Calculated properties

[DFT (r2SCAN)] Cs4Ag3CaF12 in Im-3m: E_form = -2.5 eV/atom
[r2SCAN+rVV10] K₃Bi₃ZrS₈ in No. 166: E_form = -1.1 eV/atom
[r2SCAN+rVV10] Ba2AgAuSb2 in P-6m2: E_form = -1.0 eV/atom
[DFT (r2SCAN)] Rb5PaO5 in C2/c: E_form = -2.2 eV/atom